First-principles data

- MoRh3Al2 [P4/mmm, tetragonal], Cu dopant on a Rh site (13-fold site), on 1 of 12 sublattice sites: MS0 (remark: doubtful: it includes the strain energy of another functional's geometry) substitution energy 1.64 eV
- YAgZrS4 [Imma]: DD-PBE0 theoretical widest gap near the Fermi level 1.423 eV, theoretical gap between filled and empty levels 1.423 eV
- ordered ReS0.5Te1.5 [P-1, triclinic], 2D sheet, 2-layer slab: rVV10 mean electron effective mass 1.50 m_e
- CsAcS2 (11-20) surface [R-3m, rhombohedral], d_slab = 11.1 Å: HSE06 theoretical smallest direct gap 3.058 eV
- Sc12GaAl3 [P4/mmm], neutral Al vacancy (site 2 of 2), 32-atom cell: r2SCAN mean outward shift of the defect site's first shell of neighbours 0.059 Å, largest shift of a host atom 0.092 Å
- HfMnIr2 [Pmmm, orthorhombic], neutral Hf-on-Ir antisite defect (site 2 of 2), 32-atom simulation cell, with respect to the elemental phases: PBEsol formation energy 1.58 eV
- YRh3B2 [P6/mmm], S substituting for B, 1 in 12: r2SCAN-L density of states within about 0.4 eV of the Fermi level 0.362 states/eV per atom
- ScInS2 (11-20) surface [R-3m, rhombohedral], d_slab = 7.4 Å: HSE06 theoretical smallest direct gap 2.188 eV